* zinc-blende InP, Ag in an interstitial position: a hydrogen-like model (on r²SCAN's band mass) (remark: a hydrogen-like estimate) donor ionization energy 0.01 eV, deepest defect level measured from the nearest band edge 0.01 eV
* beta-V2O5, Ar in an interstitial position: r²SCAN+rVV10, against HSE06's band edges donor ionization energy 1.36 eV, deepest defect level measured from the nearest band edge 1.36 eV